## Ru(0001), with a quarter layer of O in hcp hollows (2×2), N atom (in H3N2; bonded to H and N, and to 2 Ru of the surface) of the adsorbed product of the step N2H4 → NHNH2* + H* (N2H4 dissociates at a bond to H), coverage 0.99 per nm²
RPBE ΔSCF on r²SCAN+rVV10 geometries results
remark: not checked against measurements; the product may have lower forms
N 1s core-level shift relative to N bonded to 2 H and one N in gas-phase N2H4 after adding the work function of the adsorbate-free surface: -1.53 eV

## Si3N4 on polar-face GaN, N atom (bonded to 3 Si at 1.72 to 1.75 Å; 3.2 Å from the defect's centre; 3.3 Å into the amorphous Si3N4 from the interface at the Ga face (0001) of GaN) at an N vacancy (charge +1; 3.7 Å into the amorphous Si3N4 from the interface at the Ga face (0001) of GaN) in a stack
HSE06 ΔSCF results
remark: atoms' shifts narrowly missed their lab check; one small model of the interface; includes a wider rearrangement of the stack; includes this model's interface dipole
N 1s core-level shift relative to the mean binding energy inside defect-free GaN: 0.14 eV